| Compound | Case | Functional | Remark | Result |
|---|---|---|---|---|
| SiO<sub>2</sub>(101) (α-cristobalite, 4.9 single silanols/nm²) | band of the symmetric N-C stretch of CH3 bonded to N (2 modes per cell) at the reacting site after the step O-Mo(NMe2)3* → O-MoH(NMe2)2* + MeN=CH2 (earlier: Mo(NMe2)4 binds at O-H and loses NMe2 as HNMe2), supercell cross-section 1.6 nm² | PBEsol | not checked against measurements; the product may have lower forms; rough, from few k-points | in-plane IR intensity per cell (x + y) 74 km/mol |
| clean Si(001)-(2×1) surface | band of the antisymmetric N-H stretch of NH2 bonded to Ge (one mode per cell) at the reacting site after the step NH3(g) → NH2* + H* (at neighbouring atoms of two dimers in one row (bare Ge and bare Ge)), supercell cross-section 2.4 nm² | r2SCAN+rVV10 | not checked against measurements; the product may have lower forms | infrared intensity per cell for polarization perpendicular to the surface 2.2 km/mol |